Calculated properties

Q: What does r2SCAN give for tetragonal AlGe₃Sr₂Zn₄ [P4̄m2]?
A: The mean density of states in a window of roughly ±0.4 eV centred on EF is 0.210 states/eV per atom.

Q: What does optB88-vdW give for rhombohedral Nb₃Ta₄ [R3̄m]?
A: The mean density of states in a window of roughly ±0.4 eV centred on EF is 1.385 states/eV per atom.